crystal, case, theory, remark, passivation reaction energy (negative if exothermic) exchanging atoms with black P and Si (Fermi level at mid-gap of Si0.5Ge0.5) [eV]
Si dangling bond (backed by three O) with P in place of the Si near the interface of SiO2 on Si0.5Ge0.5(001) strained to Si, "in the amorphous SiO2, 3.2 Å away from interface 2", HISS, one site in one model; not checked against measurements, 1.00